Simulation summary

Au<sub>10</sub>Ag<sub>2</sub>Ca [Fmmm] by DFT-r2SCAN → DOS at the Fermi level (SOC included) 0.24 per eV per atom
Cs2CaCuBr5 [Cmc21] by DFT-HSE06 → computed energy gap 3.82 eV
CuYPO [P4/nmm] by DFT-r2SCAN → plasma frequency 3.62 eV, square root of the mean-square Fermi velocity 4.79 ×10⁵ m/s, ρ<sub>0</sub> × λ 18.5 ×10⁻¹⁶ Ω m², lowest plasma frequency ω<sub>p</sub> 0.93 eV, plasma frequency along the direction where it is highest 4.38 eV, resistivity × MFP along the best axis 12.7 ×10⁻¹⁶ Ω m²
CuLaSi<sub>3</sub> [Cmmm] by DFT-r2SCAN → plasma frequency 3.85 eV, square root of the mean-square Fermi velocity 6.85 ×10⁵ m/s, ρ<sub>0</sub> × λ 24.4 ×10⁻¹⁶ Ω m², lowest plasma frequency ω<sub>p</sub> 2.18 eV, plasma frequency along the direction where it is highest 4.57 eV, resistivity × MFP along the best axis 18.5 ×10⁻¹⁶ Ω m²
Zr<sub>7</sub>Ca<sub>2</sub>O<sub>16</sub> [R-3] by DFT-r2SCAN → hole eff. mass (ab plane) 2.6 mₑ
MnLa<sub>2</sub>CaO<sub>6</sub> [R-3] by r2SCAN+U → zz component of the O electric-field-gradient tensor in its principal axis system 4.77 ×10²¹ V/m², η<sub>Q</sub>(O) 0.64, magnitude of C<sub>Q</sub>(O) 2.95 MHz, highest nuclear quadrupole resonance frequency of oxygen 0.829 MHz
K<sub>2</sub>AuHF<sub>6</sub> [P-1] by DFT-r2SCAN → mean atoms-in-molecules (AIM) basin volume for K 19.7 Å^3, mean atoms-in-molecules (AIM) basin volume for Au 18.7 Å^3, mean atoms-in-molecules (AIM) basin volume for H 0.9 Å^3, mean atoms-in-molecules (AIM) basin volume for F 16.9 Å^3
MgHgZn2S4 [I-42m] by DFT-r2SCAN → effective mass of electrons 0.22 mₑ
VMnRbCl<sub>6</sub> [C2] by r2SCAN+U+rVV10 → average Rb Bader charge 0.89 e, average Mn Bader charge 1.46 e, average V Bader charge 1.80 e, average Cl Bader charge -0.69 e
PuAgKS<sub>3</sub> [P2<sub>1</sub>/m] by r2SCAN+rVV10 → ΔE<sub>f</sub> -1.36 eV atom⁻¹
Cd<sub>2</sub>SO<sub>6</sub>H<sub>2</sub> [C2/c] by DFT-HSE06 → computed smallest direct band-gap energy E<sub>g</sub>,dir 4.77 eV, computed band gap in the presence of spin-orbit coupling 4.57 eV
PtAg2Zn3 [Cmmm] by DFT-r2SCAN → mean atoms-in-molecules (AIM) basin volume for Pt 19.9 Å^3, mean atoms-in-molecules (AIM) basin volume for Ag 17.4 Å^3, mean atoms-in-molecules (AIM) basin volume for Zn 12.0 Å^3
Ru<sub>3</sub>Sr<sub>8</sub>N<sub>8</sub> [C2/m] by DFT-r2SCAN → net magnetic moment μ 0.00 Bohr magnetons per atom
KPdNpTe3 [P21/m] by r2SCAN+rVV10 → mean atoms-in-molecules (AIM) basin volume for K 21.9 Å^3, mean atoms-in-molecules (AIM) basin volume for Pd 21.1 Å^3, mean atoms-in-molecules (AIM) basin volume for Np 22.4 Å^3, mean atoms-in-molecules (AIM) basin volume for Te 42.7 Å^3
RhLaCa<sub>2</sub> [Pnma] by DFT-r2SCAN → ΔE<sub>f</sub> -0.40 eV atom⁻¹
WInBa<sub>2</sub>O<sub>6</sub> [I4/mmm] by r2SCAN+U → net magnetic moment μ 0.00 Bohr magnetons per atom
SnPdNi [P2<sub>1</sub>/m] by DFT-r2SCAN → unscreened free-electron (Drude) plasma energy 4.27 eV, minimum Drude plasma frequency over polarization directions 3.65 eV, lowest plasmon energy ħω_pl 14.63 eV, −ε<sub>1</sub>/ε<sub>2</sub> at 633 nm 0.37, solar absorptance of an opaque sample 39 %, T<sub>lum</sub> (film thickness 10 nm) 26 %
Pb<sub>5</sub>As<sub>3</sub>O<sub>12</sub>Cl [P6<sub>3</sub>/m] by DFT-r2SCAN → effective mass of electrons 0.82 mₑ
Au<sub>2</sub>Pd<sub>9</sub>Nb [P4/mmm] by DFT-r2SCAN → second-order elastic constant C<sub>11</sub> 226 GPa, second-order elastic constant C<sub>12</sub> 174 GPa, second-order elastic constant C<sub>13</sub> 157 GPa, second-order elastic constant C<sub>33</sub> 227 GPa, second-order elastic constant C<sub>44</sub> 76.6 GPa, second-order elastic constant C<sub>66</sub> 90.6 GPa
Al<sub>3</sub>Pd<sub>3</sub>ZrY<sub>2</sub> [Amm2] by DFT-r2SCAN → Fermi-level DOS projected onto Y 4d orbitals (per eV per Y atom) 0.81, Fermi-level DOS projected onto Zr 4d orbitals (per eV per Zr atom) 1.04, Fermi-level DOS projected onto Pd 4d orbitals (per eV per Pd atom) 0.17, Fermi-level DOS projected onto Al 3p orbitals (per eV per Al atom) 0.61
AlGa<sub>3</sub>Pd<sub>4</sub>La<sub>2</sub> [P-4m2] by DFT-r2SCAN → Fermi-level DOS projected onto La 5d orbitals (per eV per La atom) 0.97, Fermi-level DOS projected onto La 4f orbitals (per eV per La atom) 0.10, Fermi-level DOS projected onto Pd 4d orbitals (per eV per Pd atom) 0.26, Fermi-level DOS projected onto Ga 4s orbitals (per eV per Ga atom) 0.062, Fermi-level DOS projected onto Ga 4p orbitals (per eV per Ga atom) 0.76, Fermi-level DOS projected onto Al 3p orbitals (per eV per Al atom) 0.66
Sn<sub>3</sub>CrSe<sub>6</sub> [R3] by r2SCAN+rVV10 → chromium 3d occupation number per atom 4.8, occupied Cr 3d band center relative to the Fermi level -2.51 eV, tin 5s occupation number per atom 1.6, occupied Sn 5s band center relative to the Fermi level -6.63 eV, tin 5p occupation number per atom 1.9, selenium 4p occupation number per atom 4.5
K2EuCuCl6 [I4/mmm] by r2SCAN+rVV10 → saturation magnetic polarisation J<sub>s</sub> 0.26 T, spin polarisation at the Fermi level 100 %
Cs3Rb3MgCl8 [R-3m] by r2SCAN+rVV10 → average Cs Bader charge 0.86 e, average Rb Bader charge 0.86 e, average Mg Bader charge 1.75 e, average Cl Bader charge -0.86 e